Calculated properties

CrV(PO4)2F2 (No. 2) | r2SCAN+U | vibrational free energy at 50 K 89 meV/atom | vibrational free energy at 100 K 88 meV/atom | vibrational free energy at 200 K 82 meV/atom | vibrational free energy at 298 K 69 meV/atom | vibrational free energy at 600 K -1 meV/atom | vibrational free energy at 1000 K -146 meV/atom
ordered Cd0.25Zn0.75Se (No. 38) | r2SCAN+rVV10 | vibrational free energy at 50 K 26 meV/atom | vibrational free energy at 100 K 21 meV/atom | vibrational free energy at 200 K -2 meV/atom | vibrational free energy at 298 K -36 meV/atom | vibrational free energy at 600 K -184 meV/atom | vibrational free energy at 1000 K -440 meV/atom